[DFT-r2SCAN] Sc2Rh5P2 in P4/mmm (remark: metallic, and in good metals electrons carry most of the heat): bulk/shear modulus ratio = 2.05, longitudinal sound velocity = 6.14 km/s, S-wave velocity V_S = 3.34 km/s, mean sound velocity v_m = 3.72 km/s, θ_Debye = 451 K, κ_L,min = 1.2 W/m-K
[DFT-r2SCAN] SrPtF6 in R-3: bulk/shear modulus ratio = 2.24, longitudinal sound velocity = 2.28 km/s, S-wave velocity V_S = 1.21 km/s, mean sound velocity v_m = 1.35 km/s, θ_Debye = 160 K, κ_L,min = 0.42 W/m-K
[r²SCAN+rVV10] C24H24CuN6O8S2 in P-1, No. 2: bulk/shear modulus ratio = 2.39, longitudinal sound velocity = 4.85 km/s, S-wave velocity V_S = 2.51 km/s, mean sound velocity v_m = 2.81 km/s, θ_Debye = 403 K, κ_L,min = 1.3 W/m-K
[r²SCAN+U] Na2CoSi4O10 in P-1, No. 2: bulk/shear modulus ratio = 1.51, longitudinal sound velocity = 5.99 km/s, S-wave velocity V_S = 3.55 km/s, mean sound velocity v_m = 3.93 km/s, θ_Debye = 501 K, κ_L,min = 1.3 W/m-K